First-principles data

gaseous SiF(NMe2), name: (dimethylamido)fluorosilicon / binary-encounter-Bethe (BEB) theory on G0W0 levels//ωB97X-D3(BJ) (remark: not checked against measurements) / total electron-impact ionization cross section at 10 eV: 0.122 Å² / total electron-impact ionization cross section at 12 eV: 0.727 Å² / total electron-impact ionization cross section at 15 eV: 1.74 Å² / total electron-impact ionization cross section at 20 eV: 4.30 Å² / total electron-impact ionization cross section at 30 eV: 8.24 Å² / total electron-impact ionization cross section at 50 eV: 11.6 Å²
isolated Fe adatom at the A-type step (square microfacet) of Co(0001) / RPBE / distance to the nearest Co atom (at the step's foot): 2.36 Å / Bader charge (at the step's foot): 0.23 e / magnitude of its Hirshfeld spin moment (at the step's foot): 3.11 μB
ZB gallium arsenide, tin replacing arsenic (SnAs), charge 0, spin 1/2, about C1 symmetry, nucleus: Ga with 3 As at 2.45 to 2.46 Å and 1 Sn at 2.54 Å, 2.54 Å from the atom with the most spin / r2SCAN on HSE06 geometries (remark: probably depends on the cell's size; sensitive to the k-mesh; rough, as it's sensitive to the k-mesh; the isotropic part lacks core polarization; in a test radical the isotropic part was over 25% off the all-electron value) / isotropic ⁶⁹Ga hyperfine coupling a: -33.2 MHz / axial ⁶⁹Ga hyperfine coupling b (A∥ = a + 2b): -1.05 MHz
copper on Ni sites in the NiAl(110) / Ta-terminated WC-type TaN(0001) coincidence interface, A = 1.51 nm² per solute, coincidence lattice of 13:20 surface meshes, azimuthal rotation 16.1°, TaN strained by 1.5% and -0.6% / DFT (PBEsol) (remark: the same calculation in r2SCAN missed its lab check; an idealized interface, with no sites tried inside the TaN; the conductor would break within itself first) / Rice-Wang change in the work of separation per solute atom (negative if embrittling) (solute on the NiAl fracture surface): -0.17 eV
aminated monoclinic HfO2(001), with 3.8 bridging NH2 and 3.8 bridging OH per nm², O atom (bonded to H and O, and to Hf of the surface) of intact adsorbed H2O2, coverage 0.95 per nm² / HSE06 ΔSCF on r2SCAN+rVV10 geometries (remark: not checked against measurements; the surface is metastable, as it has a lower form; less sure, as electrons probably drifted into a level that the hole pulls down) / core-level O 1s binding-energy shift (relative to O bonded to H and O in gaseous H2O2): -1.98 eV
V_O near the a-HfO2/1L-MoS2 interface, 2.1 Å into the amorphous HfO2 from interface 1, total charge +1, reaction: H in the O vacancy → the vacancy + H on a nearby anion / r2SCAN+rVV10 (remark: one path at one site in one model; may include a change elsewhere in the stack; not checked against measurements) / forward barrier: 2.47 eV
p(2×2) asymmetric-dimer reconstruction of clean Ge(100), Si atom (in Cl5Si2; bonded to 3 Cl and Si) of reacted Si2Cl6 (split into Cl5Si2 (on Ge) and Cl (on Ge)), 0.78 nm⁻² coverage / r2SCAN on r2SCAN+rVV10 geometries (remark: other products may be lower) / Bader charge of Si (ground state): 2.07 e / Bader charge of Si (with the core hole, counting its charge): 1.34 e / adsorbate's gain of Bader electrons with the core hole (which overstates the charge transfer): 0.36
InAlP2 (P-4m2) containing 1.4×10²¹ Zn atoms/cm³ in place of 12.5% of the In atoms, non-SOC calculation, ordered alloy host at its undoped r2SCAN lattice constants, periodic neutral impurity array / TASK on r2SCAN geometries (remark: not checked against measurements) / shift of the valence band edge on doping (aligned at the host's cores): 0.132 eV / spectral weight kept by the valence band edge: 97 % / share of the valence band edge on Zn: 4.1 % / shift of the conduction band edge on doping (aligned at the host's cores): 0.126 eV / spectral weight kept by the conduction band edge: 100 % / share of the conduction band edge on Zn: 2.7 %
orthorhombic (Pca2_1) Hf0.5Zr0.5O2(001) ferroelectric capacitor with Mo(110) electrodes at zero bias, 8 cation planes thick, ordered alloy, bcc Mo strained to fit the film, single domain, polarization counted from cubic fluorite, with Sn in place of all the outermost cations at its top interface, polarized toward the top interface / r2SCAN+rVV10 (remark: not checked against measurements) / mean out-of-plane polar cation-anion offset in the bulk: 0.29 Å
interstitial O near the SiO2/Si(111) interface, 0.5 Å into the Si from interface 2, bonded to 2 Si at charge 0, bonded to 2 Si at charge -2 / TASK (remark: one site in one model; shallow levels aren't counted) / stable charge across the gap of Si: 0.00 e
amorphous In-Zn oxide (In:Zn = 1:3), Zn atom (bonded to 4 O; 3.40 Å from the defect) at interstitial H (charge -1; as a hydroxyl; nearest metals In at 2.6 Å, Zn at 2.7 Å, In at 2.7 Å, Zn at 2.9 Å and Zn at 2.9 Å) / LAK on r2SCAN geometries (remark: such values missed their lab check; a learned potential made the glass; it may ionize in a larger cell; metals trap two of the electrons, and in HSE06 such forms are almost never as stable as charge +1; includes a lasting rearrangement of the glass) / quadrupole coupling C_Q of ⁶⁷Zn: 21.1 MHz
zirconium nitride (ZrN) (space group Fm-3m), antimony replacing nitrogen (SbN), chemical-potential range limited by precipitation of the pure elements or by vacancies forming spontaneously, without other compounds as competing phases / RPBE on r2SCAN geometries (remark: not checked against measurements) / solution energy (Zr-rich, Sb from bulk Sb): 5.98 eV / solution energy (N-rich, Sb from bulk Sb): 7.95 eV
gas-phase dissociative ionization e⁻ + Hf(NMe2)3(SMe) → Hf(NMe2)2(SMe) + NMe2⁺ (rearranged) + 2 e⁻ / ωB97M-V//ωB97X-D3(BJ) (remark: not checked against measurements) / thermochemical threshold energy at 0 K: 9.99 eV
α-quartz silica (space group P3221), defect pair of germanium replacing silicon and aluminum replacing silicon (GeSi–AlSi), net spin moment: 2 μB for charge +1, 1 μB for charge 0, metastable defect configuration for charge +1 / HSE06 hybrid DFT (remark: the pair isn't bound at some charges) / mass-weighted displacement ΔQ between the charge states (+1/0): 2.32 amu^½ Å / largest displacement of an atom between the charge states (+1/0): 0.18 Å
rutile germanium dioxide, defect pair of nitrogen replacing oxygen and fluorine replacing oxygen (NO–FO), charge +1, spin 1/2, about C2v symmetry, nucleus: O with 3 Ge at 1.88 to 1.92 Å, 2.7 Å from the atom with the most spin, mean of 4 alike / r2SCAN on HSE06 geometries / quadrupole coupling eQVzz/h of ¹⁷O: 7.48 MHz / net spin on the atom (in its Voronoi cell): 0.013 electrons
monoclinic zirconia (space group P21/c), defect pair of yttrium replacing zirconium and scandium replacing zirconium (YZr–ScZr), charge -1, spin 1/2, about C1 symmetry, nucleus: O with 1 Sc at 2.15 Å, 1 Zr at 2.18 Å and 1 Y at 2.36 Å, with the most spin / DD-PBE0 on HSE06 geometries (remark: this charge is never the stable one) / isotropic ¹⁷O hyperfine coupling a: -38.4 MHz / axial ¹⁷O hyperfine coupling b (A∥ = a + 2b): -122 MHz / quadrupole coupling eQVzz/h of ¹⁷O: -15.0 MHz / net spin on the atom (in its Voronoi cell): 0.834 electrons
free-standing (100) slab of polar orthorhombic (Pca21) ZrO2 with 6 cation layers, polar axis along c, 1×2 supercell, clean surfaces, 2 Lu substituting for Zr in the second cation layer, 1 O vacancy, both per 51 Å² supercell / PBEsol on r2SCAN+rVV10 geometries (remark: not checked against measurements; the doped film is only metastable) / solution energy (taking up bixbyite Lu2O3 and giving off monoclinic ZrO2): 0.381 eV per Lu / change on doping in the vacuum-level step (face near the dopants minus far face): -0.31 eV
Cu substituting for Ni at the coincidence interface of Pnma NiSi(010) with Ta-terminated WC-type TaN(0001), A = 1.42 nm² per solute, coincidence lattice of 5:19 surface meshes, azimuthal rotation 7.4°, TaN strained by 3.5% and -3% / DFT (PBEsol) (remark: the same calculation in r2SCAN missed its lab check; an idealized interface, with no sites tried inside the TaN; the conductor would break within itself first) / Rice-Wang change in the work of separation per solute atom (negative if embrittling) (solute on the NiSi fracture surface): -0.26 eV
amorphous Hf2Si2O5N2, reaction Si-O + NH3 → Si-NH2 + H-O of one molecule with one Si-O bond, at one 1.61 Å bond picked for a low product, with the attacked Si bonded to 3 O and 1 N, and the leaving O to 1 Si and 1 Hf at an angle of 97° to the bond, with the molecule beside it, before it reacts / r2SCAN+rVV10 (remark: a learned potential made the glass; other bonds change too) / distance from the attacked Si to the leaving O: 1.61 Å / distance from the attacked Si to the molecule's N: 3.45 Å / distance from the molecule's N to the transferred H: 1.02 Å / distance from the leaving O to the transferred H: 2.82 Å
zircon-type hafnium silicate, defect pair of titanium replacing hafnium and phosphorus replacing silicon (TiHf–PSi), charge -3, spin 1, about C1 symmetry, nucleus: O with 1 Si at 1.61 Å, 1 Hf at 2.06 Å and 1 Ti at 2.24 Å, 2.24 Å from the atom with the most spin / r2SCAN on HSE06 geometries / quadrupole coupling eQVzz/h of ¹⁷O: -3.25 MHz / net spin on the atom (in its Voronoi cell): 0.022 electrons
atomic O on the N-terminated ε-TaN(10-11) surface, most favorable site, 1.2 O atoms nm⁻² / rev-vdW-DF2 / height of O above the clean surface's top atoms: 0.46 Å / distance from O to the nearest Ta: 1.93 Å / Bader charge of O: -1.11 e
4H-SiC (space group P63mc), B on Si's site next to Mg on Si's site, 4H polytype, charge -1, C1 symmetry, local vibrational mode: the 3rd highest of 3, mostly of atoms other than the defect's B, in a phonon gap / r2SCAN meta-GGA (remark: its lab check passed, but had no case like this; the ground state's spin is unsure) / harmonic wavenumber: 657 cm-1 / harmonic wavenumber (¹⁰B in place of ¹¹B at the defect's B): 660 cm-1 / harmonic wavenumber (¹³C in place of ¹²C at a C 1.67 Å from the defect's B): 649 cm-1
the reaction HCOOH* → CHOH* + O* on Ru(10-15) precovered with 8.9 O per nm², 1.35 nm² cell / optB88-vdW//rev-vdW-DF2 (remark: the same calculation in rev-vdW-DF2 missed its lab check on clean surfaces' barriers; the barrier may be too high, as the path starts above the reactants' lowest state; the layer rearranges into a higher form than its reference, and a lower one may exist; the search may have missed a lower arrangement of the layer) / activation barrier from the adsorbed reactant: 1.51 eV / energy of the transition state relative to the gas-phase reactant: 0.47 eV / energy of the transition state less that on the clean surface, both relative to the gas: 1.02 eV
Si3H8* dissociation into SiH3SiHSiH3* and H* on Si-terminated NbSi2(10-12) with 9.1 preadsorbed Cl atoms per nm², simulation cell of 1.53 nm² in the surface plane / optB88-vdW//rev-vdW-DF2 (remark: not checked against measurements; the surface itself rearranges; an adsorbed state may be short-lived; it may split as it lands; the layer rearranges into a lower form than its reference; the layer rearranges into a higher form than its reference, and a lower one may exist; the layer has a lower arrangement that the search missed; the search may have missed a lower arrangement of the layer; may include a further rebuilding of the surface) / reaction energy (each species adsorbed separately): 0.25 eV
wurtzite zinc oxide, defect pair of the zinc vacancy and sulfur replacing oxygen (VZn–SO), global-minimum configuration found for each charge state / r2SCAN meta-GGA (remark: not checked against measurements) / lowest principal value of the elastic dipole (positive if it expands the crystal) (charge 0): -3.4 eV / middle principal value of the elastic dipole (positive if it expands the crystal) (charge 0): 4.9 eV / highest principal value of the elastic dipole (positive if it expands the crystal) (charge 0): 7.0 eV
(0001)-oriented wurtzite-type AlN between Ru(0001) electrodes at zero bias, 8 cation planes thick, hcp Ru strained to fit the film, abrupt single-domain model, with 1 N added for each outermost cation at its top interface, at the top electrode / PBEsol with a finer k-mesh on r2SCAN+rVV10 geometries (remark: the same calculation in r2SCAN+rVV10 missed its lab check; includes any change in the interface's bonding) / change in the electron barrier on polarization switching (pointing away from the electrode minus toward it): 0.06 eV
H in place of one Co atom 3.8 Å below the Co/Si-terminated CoSi2(110) surface, H sits at the side of the vacancy, whose formation is included / r2SCAN+rVV10 on rescaled rev-vdW-DF2 geometries (remark: the same calculation in rev-vdW-DF2 missed its lab check on pure metals) / substitution energy (H taken from gaseous ½ H2, Co returned to ferromagnetic solid Co): 2.39 eV
molybdenum mononitride (MoN) (space group Pnma), sodium replacing molybdenum (NaMo) / r2SCAN meta-GGA / Bader charge of Na: 0.81 e / magnetic moment of Na: 0 μB / relaxation volume: 0.3 Å³ / shortest Na-N distance: 2.20 Å / shortest Na-Mo distance: 2.75 Å
amorphous ternary oxide containing gallium and zinc in a mole ratio of 1 to 1, O atom (bonded to 2 Ga and 1 Zn; 3.25 Å from the defect) at an O vacancy holding one H (charge +1; as H on metal; the missing O was bonded to 1 Ga and 3 Zn; nearest metals Zn at 1.9 Å, Zn at 1.9 Å, Ga at 2.0 Å, Zn at 2.4 Å and Zn at 3.7 Å) / r2SCAN meta-GGA (remark: such values missed their lab check; a learned potential made the glass; the sign means little, as η is near 1) / quadrupole coupling C_Q of ¹⁷O: 4.42 MHz / field-gradient asymmetry η: 0.95
ZrO2:Ti (Pca2₁, Ti on 12.5% of cation sites), polar-phase (111) in-plane lattice, ε_∥ = 0%, this phase in its lowest-energy epitaxial orientation, single quasirandom Zr28Ti4O64 supercell / r2SCAN+rVV10 (remark: not checked against measurements) / shortest edge of the pseudocubic cell: 5.008 Å / middle edge of the pseudocubic cell: 5.054 Å / longest edge of the pseudocubic cell: 5.267 Å
iridium (Ir) (space group Fm-3m), cleavage fracture on a (111) plane decorated with Ag_Ir substitutional defects, Γ_Ag = 3.91 nm⁻² (1 per 4 primitive 2D cells), cell charge q = 0, cleaved between atomic planes spaced by 2.22 Å / r2SCAN meta-GGA / traction (at a rigid opening of 0.25 Å): 31.9 GPa / traction (at a rigid opening of 0.45 Å): 36.9 GPa / traction (at a rigid opening of 0.65 Å): 34.1 GPa / traction (at a rigid opening of 0.9 Å): 27.0 GPa / traction (at a rigid opening of 1.4 Å): 13.9 GPa / traction (at a rigid opening of 2.2 Å): 4.20 GPa
aqueous complex formation ([Ba(H2O)9]^2+ + H3SiO4^- = [Ba(H3SiO4)(H2O)8]^+ + H2O), ligand, in any protonation state: silicate / ωB97M-V/SMD//B3LYP-D4 with 12 explicit outer waters (remark: this method missed its lab check; the method's mean absolute error on like measurements is 2.5 log units) / log10 of the binding constant at 25 °C: -5.3 / standard Gibbs energy of reaction at 25 °C: 30.4 kJ/mol